Computed values

Task: estimate the PET-OMAD-S (machine-learned potential) result for Zr₄Sn₂CN(112̄0) surface [P3̄m1, no. 164] (8.3 Å thick film).
Answer: surface energy 1.9 J/m²

Q: What does HSE06 give for Cu₂Sb₃(101̄0) surface [R3̄c, no. 167] (8.1 Å thick film) (remark: doubtful: it includes the strain energy of another functional's geometry)?
A: The surface energy is 0.4 J/m².

Q: What does r2SCAN give for the (110) surface of AlY [Pm-3m] (10.1 Å film) (remark: doubtful: it includes the strain energy of another functional's geometry)?
A: The surface energy is 1.1 J/m².

Task: estimate the r2SCAN result for UCu₂Si₂(100) surface [I4/mmm, no. 139] (7.8 Å thick film).
Answer: surface energy 1.8 J/m²

Task: estimate the r2SCAN result for Ti₂MoCu(110) surface [P4/mmm, no. 123] (6.7 Å thick film).
Answer: surface energy 2.2 J/m²

Task: estimate the r2SCAN result for Ca₃IrIn₃Ge₂(101̄0) surface [P6̄2m, no. 189] (6.3 Å thick film).
Answer: surface energy 1.0 J/m²

Task: estimate the PBEsol result for Mg₃Y₃AuCu₂(101̄0) surface [P6̄2m, no. 189] (12.8 Å thick film).
Answer: surface energy 1.3 J/m²

Q: What does SOGGA give for NaSO₄(001) surface [P1̄, no. 2] (11.5 Å thick film) (remark: doubtful: it includes the strain energy of another functional's geometry)?
A: The surface energy is 0.2 J/m².